## CuLa2N (No. 63)
r2SCAN results
C_abs/V of a small sphere in water (400–700 nm): 19 μm²/μm³
C_abs/V of a small sphere in water (700–1350 nm): 9.9 μm²/μm³

## Rh5In2As (Pbam)
r2SCAN results
C_abs/V of a small sphere in water (400–700 nm): 16 μm²/μm³
C_abs/V of a small sphere in water (700–1350 nm): 3.6 μm²/μm³

## LaPd8 (No. 139)
r2SCAN results
C_abs/V of a small sphere in water (400–700 nm): 19 μm²/μm³
C_abs/V of a small sphere in water (700–1350 nm): 4.8 μm²/μm³

## LaPd2 (No. 63)
r2SCAN results
C_abs/V of a small sphere in water (400–700 nm): 13 μm²/μm³
C_abs/V of a small sphere in water (700–1350 nm): 7.1 μm²/μm³